Computed values

- bilayer of BiTeI (Te-Bi-I from the bottom) on BiTeI (I-Bi-Te from the bottom) sliding from AcB CbA to AcB AcB stacking, sites lettered from the bottom, anions in capitals: r²SCAN+rVV10 (remark: not checked against measurements) lattice const. (fixed to the 1L value) 4.352 Å, absolute vacuum-level offset across a lone BiTeI layer on this lattice 0.380 V, interlayer binding energy (in AcB AcB stacking) 15.55 meV/Å², sliding barrier (out of AcB AcB stacking) 32.29 meV per unit cell, sliding barrier per area (out of AcB AcB stacking) 1.968 meV/Å², sliding barrier (out of AcB CbA stacking) 15.41 meV per unit cell
- two parallel WSi2N4 layers sliding from AbBcBbA BcCaCcB to AbBcBbA CaAbAaC registry, under a vertical pressure of 2 GPa, sites lettered from the bottom, anions in capitals: LDA (remark: not checked against measurements) lattice const. (fixed to the 1L value) 2.885 Å, change in the electrostatic potential step (top vacuum minus bottom vacuum) -443.1 mV, half the magnitude of the change in 2D out-of-plane polarization on switching 1.961 pC/m, potential energy barrier for sliding one layer over the other 18.40 meV per unit cell, area-normalised energy barrier to interlayer sliding 2.553 meV Å⁻², τ_max for interlayer sliding 768 MPa